- (110) AlSb surface, film 13.2 angstroms in thickness: MACE-MPA-0 (machine-learned potential) specific surface energy 0.53 J m⁻²
- AgSe (space group F-43m): r2SCAN DOS near EF (about ±0.4 eV) 0.779 states/eV per atom
- GeBi2Te4 (space group R3m), freestanding sheet, 1 ML: rev-vdW-DF2 (remark: doubtful) ionization potential 5.42 eV
- ScTeCl, sheet, under +1% of biaxial strain in its plane: PBEsol (remark: doubtful) ionization potential 4.70 eV